DFT results

[r²SCAN] BHf₃N₂ in Immm, P at an interstitial site (Pᵢ): P-induced change in net cell magnetic moment (one atom added) = 0.00 μB
[r²SCAN] C₂NbZr in R3̄m, P at an interstitial site (Pᵢ): P-induced change in net cell magnetic moment (one atom added) = 0.00 μB
[r²SCAN] ORuZr₃ in Cmcm, P at an interstitial site (Pᵢ): P-induced change in net cell magnetic moment (one atom added) = 0.00 μB
[r²SCAN] Ni₅Si₂ in Cccm, P at an interstitial site (Pᵢ): P-induced change in net cell magnetic moment (one atom added) = 0.00 μB
[r²SCAN] HfN₂Ti in R3̄m, P at an interstitial site (Pᵢ): P-induced change in net cell magnetic moment (one atom added) = 0.00 μB
[r²SCAN] C₃SiZr₄ in P6₃/mmc, P at an interstitial site (Pᵢ): P-induced change in net cell magnetic moment (one atom added) = 0.00 μB